ordered Cd0.375Hg0.125Zn0.5S [No. 6], Zn-site Au (site 1 of 4), site fraction 1/8 / HSE12 (remark: doubtful) / theoretical largest energy gap near the Fermi level 1.262 eV / total magnetization of the cell 1 Bohr magnetons / maximum site-projected spin moment 0.249 Bohr magnetons
strontium rhodium cobalt arsenide (SrRhCoAs2) [No. 119] / PBEsol+DMFT / largest persistent d-electron local moment in the paramagnet 0.359 Bohr magnetons / largest equal-time local magnetic moment of any d shell 1.468 Bohr magnetons / mass enhancement m*/m 1.340